First-principles data

r2SCAN+rVV10 predicts that the aluminum tungsten oxide AlWO5 (P21/c) has a ΔEf of -2.46 eV/atom.